Calculated properties

An Al(Si)-C(Si) pair in low quartz (silica) (charge +1, spin 1, about C1 symmetry, nucleus: O with 1 Si at 1.60 Å and 1 Al at 1.68 Å, 5.17 Å from the atom with the most spin) was studied in DD-PBE0 on HSE06 geometries, where its isotropic part of the ¹⁷O hyperfine tensor equals -2.10 MHz, its anisotropic ¹⁷O hyperfine coupling constant b (A∥ = a + 2b) equals -3.34 MHz, its electric quadrupole interaction constant eQV_zz/h of O-17 equals -4.05 MHz and its net spin within the atom's Voronoi cell equals 0.035 electrons.